First-principles data

Calculations on ordered Ba0.5Ca0.5AuBi (P-3m1, trigonal) (in the BaCaAu2Sb2 lattice) with LDA yield a density of states within about 0.2 eV of the Fermi level of 0.085 states/eV per atom.
With r2SCAN, we obtain for CsCd4P2As (P4/mmm, tetragonal) a formation energy of -0.32 eV/atom.
Calculations on Cs2CaMgF6 (Fm-3m, cubic) with PET-MAD-S 1.6 (machine-learned potential) (remark: without LO-TO splitting) yield a highest zone-center phonon of 426 cm-1.
Calculations on MgPd3Co2 (P-3m1, trigonal) with r2SCAN yield a formation energy of -0.15 eV/atom.